Simulation summary

orthorhombic La₂Ni₉Si [Cmmm] by r²SCAN → Si 3p PDOS per atom integrated over occupied states 3.1, EF-referenced center of mass of the occupied Si 3p partial DOS -4.04 eV
monoclinic O₇PuSTe [P2₁/c] by r²SCAN+rVV10 → Te 5p PDOS per atom integrated over occupied states 1.8, VBM-referenced center of mass of the occupied Te 5p partial DOS -4.17 eV, S 3p PDOS per atom integrated over occupied states 1.2, VBM-referenced center of mass of the occupied S 3p partial DOS -6.81 eV, O 2p PDOS per atom integrated over occupied states 4.8, VBM-referenced center of mass of the occupied O 2p partial DOS -3.11 eV
Sc4ZnGeC2 [P-6m2] by r²SCAN → Sc 3d PDOS per atom integrated over occupied states 1.8, Zn 3d PDOS per atom integrated over occupied states 10, EF-referenced center of mass of the occupied Zn 3d partial DOS -7.12 eV, Ge 4s PDOS per atom integrated over occupied states 1.6, EF-referenced center of mass of the occupied Ge 4s partial DOS -8.11 eV, Ge 4p PDOS per atom integrated over occupied states 3.0
tetragonal CFeRu₂Sc [P4/mmm] by r²SCAN → C 2p PDOS per atom integrated over occupied states 3.3, EF-referenced center of mass of the occupied C 2p partial DOS -5.61 eV
tetragonal B₂Fe₅Ti₂W [P4/mbm] by r²SCAN → B 2p PDOS per atom integrated over occupied states 2.7, EF-referenced center of mass of the occupied B 2p partial DOS -4.44 eV
monoclinic AsGaMg₂ [Cm] by r²SCAN → As 4p PDOS per atom integrated over occupied states 5.0, EF-referenced center of mass of the occupied As 4p partial DOS -3.53 eV
tetragonal BaGe₂IrRh [I4̄m2] by r²SCAN → Ba 5p PDOS per atom integrated over occupied states 6.0, EF-referenced center of mass of the occupied Ba 5p partial DOS -13.84 eV, Rh 4d PDOS per atom integrated over occupied states 8.4, EF-referenced center of mass of the occupied Rh 4d partial DOS -2.91 eV, Ir 5d PDOS per atom integrated over occupied states 8.1, EF-referenced center of mass of the occupied Ir 5d partial DOS -3.14 eV
orthorhombic Cu₂HgSe₂SiTe₂ [Fmm2] by r²SCAN+rVV10 → Cu 3d PDOS per atom integrated over occupied states 9.8, VBM-referenced center of mass of the occupied Cu 3d partial DOS -2.13 eV, Hg 5d PDOS per atom integrated over occupied states 10, VBM-referenced center of mass of the occupied Hg 5d partial DOS -7.34 eV, Si 3p PDOS per atom integrated over occupied states 2.4, Te 5s PDOS per atom integrated over occupied states 1.8
Nb3SIBr3Cl3 [P3m1] by r²SCAN+rVV10 → Nb 4d PDOS per atom integrated over occupied states 4.0, VBM-referenced center of mass of the occupied Nb 4d partial DOS -2.63 eV, S 3p PDOS per atom integrated over occupied states 4.3, VBM-referenced center of mass of the occupied S 3p partial DOS -3.00 eV, I 5p PDOS per atom integrated over occupied states 5.2, VBM-referenced center of mass of the occupied I 5p partial DOS -2.63 eV
cubic CaZn₂ [Fd3̄m] by r²SCAN → Zn 3d PDOS per atom integrated over occupied states 10, EF-referenced center of mass of the occupied Zn 3d partial DOS -7.30 eV
Ca2Pt3Si [P63/mmc] by r²SCAN → Pt 5d PDOS per atom integrated over occupied states 9.1, EF-referenced center of mass of the occupied Pt 5d partial DOS -3.54 eV, Si 3p PDOS per atom integrated over occupied states 3.1, EF-referenced center of mass of the occupied Si 3p partial DOS -3.81 eV
K3CrBrF6 [Pbam] by r²SCAN+U → K 3p PDOS per atom integrated over occupied states 6.0, VBM-referenced center of mass of the occupied K 3p partial DOS -11.07 eV, Cr 3d PDOS per atom integrated over occupied states 3.7, VBM-referenced center of mass of the occupied Cr 3d partial DOS -3.40 eV, Br 4p PDOS per atom integrated over occupied states 5.8, VBM-referenced center of mass of the occupied Br 4p partial DOS -0.27 eV
IrIn3F [Cmmm] by r²SCAN+rVV10 → F 2p PDOS per atom integrated over occupied states 5.6, EF-referenced center of mass of the occupied F 2p partial DOS -4.66 eV
orthorhombic Ac₂B₄Ir₅ [Fmmm] by r²SCAN → B 2p PDOS per atom integrated over occupied states 2.5, EF-referenced center of mass of the occupied B 2p partial DOS -4.96 eV
tetragonal B₂FeRu₅Zr₂ [P4/mbm] by r²SCAN → B 2p PDOS per atom integrated over occupied states 2.5, EF-referenced center of mass of the occupied B 2p partial DOS -4.04 eV
orthorhombic AsCu₂O₅ [Cmcm] by r²SCAN → Cu 3d PDOS per atom integrated over occupied states 9.1, VBM-referenced center of mass of the occupied Cu 3d partial DOS -2.79 eV, As 4s PDOS per atom integrated over occupied states 0.7, VBM-referenced center of mass of the occupied As 4s partial DOS -10.00 eV, As 4p PDOS per atom integrated over occupied states 1.2, VBM-referenced center of mass of the occupied As 4p partial DOS -6.13 eV
monoclinic BaKS₄Ta [P2₁/m] by r²SCAN+rVV10 → K 3p PDOS per atom integrated over occupied states 6.0, VBM-referenced center of mass of the occupied K 3p partial DOS -12.67 eV, Ba 5p PDOS per atom integrated over occupied states 6.0, VBM-referenced center of mass of the occupied Ba 5p partial DOS -11.77 eV, Ta 5d PDOS per atom integrated over occupied states 3.7, S 3p PDOS per atom integrated over occupied states 4.8
monoclinic AsLa₂N [P2/c] by r²SCAN+rVV10 → La 5d PDOS per atom integrated over occupied states 1.7, VBM-referenced center of mass of the occupied La 5d partial DOS -2.13 eV, La 4f PDOS per atom integrated over occupied states 0.2, VBM-referenced center of mass of the occupied La 4f partial DOS -1.60 eV, As 4s PDOS per atom integrated over occupied states 1.5, VBM-referenced center of mass of the occupied As 4s partial DOS -9.54 eV
orthorhombic GdLuS₃ [Cmcm] by r²SCAN → S 3p PDOS per atom integrated over occupied states 4.7, VBM-referenced center of mass of the occupied S 3p partial DOS -2.45 eV
type-II clathrate Ge [Fd3̄m] by r²SCAN → Ge 4s PDOS per atom integrated over occupied states 1.3, VBM-referenced center of mass of the occupied Ge 4s partial DOS -8.22 eV, Ge 4p PDOS per atom integrated over occupied states 2.7, VBM-referenced center of mass of the occupied Ge 4p partial DOS -2.66 eV
tetragonal NiPdSb₂Sr [P4/nmm] by r²SCAN → Sb 5p PDOS per atom integrated over occupied states 3.8, EF-referenced center of mass of the occupied Sb 5p partial DOS -3.45 eV
YBiNi2O6 [R3] by r²SCAN+U → Ni 3d PDOS per atom integrated over occupied states 8.2, VBM-referenced center of mass of the occupied Ni 3d partial DOS -2.51 eV, O 2p PDOS per atom integrated over occupied states 5.0, VBM-referenced center of mass of the occupied O 2p partial DOS -2.60 eV
Ba5Zn3 [P4/mmm] by r²SCAN+rVV10 → Ba 5p PDOS per atom integrated over occupied states 6.0, EF-referenced center of mass of the occupied Ba 5p partial DOS -14.26 eV, Zn 3d PDOS per atom integrated over occupied states 10, EF-referenced center of mass of the occupied Zn 3d partial DOS -7.14 eV
orthorhombic Cu₃Er₂KSe₅ [Cmcm] by r²SCAN → K 3p PDOS per atom integrated over occupied states 6.0, VBM-referenced center of mass of the occupied K 3p partial DOS -14.29 eV, Er 5d PDOS per atom integrated over occupied states 2.0, Cu 3d PDOS per atom integrated over occupied states 9.8, VBM-referenced center of mass of the occupied Cu 3d partial DOS -2.09 eV, Se 4p PDOS per atom integrated over occupied states 4.8